Compound; Space group; Case; Method; Remark; Result
Mo2Sn3Si; Fmm2; -; DFT-PBEsol; -; "density of states within about 0.2 eV of the Fermi level 0.439 states/eV per atom; shear modulus (Hill average) 86.54 GPa; Young's modulus (Hill average) 215.5 GPa; Poisson's ratio (Hill average) 0.245; longitudinal speed of sound in a polycrystal 5.530 km/s; transverse speed of sound in a polycrystal 3.214 km/s"
Y2CuAgC; P4/mmm; -; hybrid DFT (HSE06); -; "density of states within about 0.2 eV of the Fermi level 0.589 states/eV per atom; shear modulus (Hill average) 39.76 GPa; Young's modulus (Hill average) 104.2 GPa; elastic constant C11 185.4 GPa; elastic constant C12 41.46 GPa; elastic constant C13 47.15 GPa"
LaCu2Zn2; I4/mmm; (110) in-plane biaxial strain of +1%; DFT (r2SCAN); -; "density of states within about 0.2 eV of the Fermi level 0.636 states/eV per atom; energy relative to the unstrained cell 0.392 meV/atom; mean in-plane stress, positive in tension 0.341 GPa"
rock-salt CdSe; -; (001) in-plane biaxial strain of +1%; MS-B86bl; -; "density of states within about 0.2 eV of the Fermi level 0.264 states/eV per atom; mean Fermi velocity 3.496 10⁵ m/s; energy relative to the unstrained cell 1.263 meV/atom; mean in-plane stress, positive in tension 1.073 GPa"
ScAgZnAl; F-43m; -; OFR2; doubtful: the average over energy may be far from the value at the Fermi level itself, and can even change the other way; density of states within about 0.2 eV of the Fermi level 0.293 states/eV per atom
Pt; P63/mmc; -; TM; -; "density of states within about 0.2 eV of the Fermi level 1.717 states/eV per atom; mean Fermi velocity 3.411 10⁵ m/s"
SrAl2Zn2Ga2; R-3m; on the lattice of SrMg2Zn2Ga2; hybrid DFT (HSE06); -; density of states within about 0.2 eV of the Fermi level 0.341 states/eV per atom
TaNb2SiC4; P3m1; at a pressure of 4.5 GPa; DFT-PBEsol; -; density of states within about 0.2 eV of the Fermi level 0.446 states/eV per atom